According to PBEsol, Sn2GeSiO8 (R3m) has a direction-averaged hole mass m_h (harmonic mean) of 2.811 m0.
According to PBEsol, CsPbClI2 (Pmmm) has a direction-averaged hole mass m_h (harmonic mean) of 0.440 m0.